First-principles data

optB88-vdW gives CaTiIr2Ge (space group I-4m2) a density of states within about 0.2 eV of the Fermi level of 0.704 states/eV per atom.
DFT-PBEsol gives MgAg2SiSe4 (space group I-42m) (remark: doubtful) a hole mass (harmonic mean over directions) of 0.278 m_e.